Calculated properties

With vdW-DF2, we obtain for intermetallic MnPdPtNi (#47) a D(E) averaged from about 0.2 eV below to about 0.2 eV above E_F of 0.883 states/eV per atom, a ⟨v_F⟩ of 3.264 10⁵ m/s, a spin polarization near the Fermi level of -5.62 % and a highest spin moment of any atom of 3.507 μ_B.
With PET-OMat-S (machine-learned potential), we obtain for strontium palladium germanide (SrPd₅Ge₂) (#71) ((001) in-plane biaxial strain of +2.4%) a volume of 18.8 Å^3/atom.
With HSE, we obtain for tungsten hafnium oxide (WHfO₄) (#198) a calculated energy band gap of 0.00 eV.
Calculations on Sc2RuCu (Fm-3m) with GGA-PBEsol yield a ΔH_f of -0.44 eV/atom.
Calculations on SnGe₃Si₁₀ (#160) ((0001) in-plane biaxial strain of -2%) with PET-OMat-S (machine-learned potential) yield a strain energy per atom of 9.623 meV per atom and a ⟨σ_∥⟩ (tension positive) of -3.583 GPa.
With GGA-PBEsol, we obtain for CaOF (#12) (remark: doubtful) a directionally averaged hole effective mass (harmonic mean) of 7.608 m0.
Calculations on intermetallic PtAu₂AgIn₂ (#160) (3 GPa) with GGA-PBEsol yield a volume of 20.2 Å^3/atom.
With PET-OMat-S (machine-learned potential), we obtain for yttrium manganese gallium boride (Y₂Mn₂Ga₂B) (#12) a bulk modulus of 85 GPa.
With r²SCAN, we obtain for cadmium oxide (CdO) (#225) (-4.5% uniaxial deformation along [001]) a D(E) averaged from about 0.2 eV below to about 0.2 eV above E_F of 0.030 states/eV per atom, a strain energy per atom of 14.04 meV per atom and a uniaxial stress σ (positive in tension) of -8.027 GPa.
Calculations on Al₂In₃BP₆ (#156) (3 GPa) with GGA-PBEsol yield a volume of 20.6 Å^3/atom.
With r²SCAN, we obtain for intermetallic NbW₂Mo₃Co₇ (#160) ((0001) in-plane biaxial strain of -2.4%) a D(E) averaged from about 0.4 eV below to about 0.4 eV above E_F of 1.088 states/eV per atom, a spin polarization near the Fermi level of -23.57 %, a highest spin moment of any atom of 1.689 μ_B, a strain energy per atom of 22.97 meV per atom and a ⟨σ_∥⟩ (tension positive) of -11.62 GPa.
With PET-OMAD-S (machine-learned potential), we obtain for intermetallic W₃Pd₂ (#139) ((110) biaxial strain, ε_∥ = +3%, ε_⊥ = 0) a strain energy per atom of 41.89 meV per atom and a ⟨σ_∥⟩ (tension positive) of 13.87 GPa.
With r²SCAN, we obtain for ordered Zn₀.₂₅Hg₀.₇₅S₀.₂₅Te₀.₇₅ (#25) a volume of 31.0 Å^3/atom.
Calculations on intermetallic VCu₃ (#194) with GGA-PBEsol (remark: not the ground state; without LO-TO splitting) yield a highest optical phonon frequency at Γ of 276 cm^-1.
With TM, we obtain for BaIrSiO6 (P312) a ΔH_f of -1.93 eV/atom.
Calculations on AuAg4 (I4/mmm) with r²SCAN yield an elastic stiffness coefficient c33 of 136.6 GPa, an elastic stiffness coefficient c44 of 42.02 GPa, a ν_VRH of 0.378, a longitudinal wave speed c_L in a polycrystal of 3.555 km s⁻¹, a speed of sound (shear waves, polycrystal) of 1.574 km s⁻¹ and a Debye temperature derived from elastic moduli of 204.5 K.
Calculations on HfAgSiAs (P4/nmm) (on the lattice of HfCuSiAs) with GGA-PBEsol yield a calculated energy band gap of 0.00 eV.
With GGA-PBEsol, we obtain for intermetallic Ti₄FeRh (#123) (uniaxial strain ∥ [110]: -1.5%, transverse dimensions constant) a D(E) averaged from about 0.2 eV below to about 0.2 eV above E_F of 0.807 states/eV per atom, a strain energy per atom of 3.505 meV per atom and a uniaxial stress σ (positive in tension) of -4.226 GPa.
With AM05, we obtain for K2Li2HfSe4 (C2/m) (remark: doubtful) an electron effective mass of 0.43 m0.
With PBEsol+U, we obtain for BiCu₂NdO₂Se₂ (#99) a highest spin moment of any atom of 2.855 μ_B.
Calculations on intermetallic NiAu₂InBi (#156) with r²SCAN yield a volume of 22.7 Å^3/atom.
With HSE06+D3(BJ), we obtain for C₄H₃N₃ (#7) a calculated minimum direct band gap of 5.643 eV.
Calculations on lanthanum platinum zinc antimonide (La₂Pt₃ZnSb₄) (#115) with r²SCAN yield a volume of 23.2 Å^3/atom.
With HSE, we obtain for potassium barium tin iodide (K₂BaSnI₆) (#146) (remark: doubtful) a directionally averaged hole effective mass (harmonic mean) of 1.450 m0.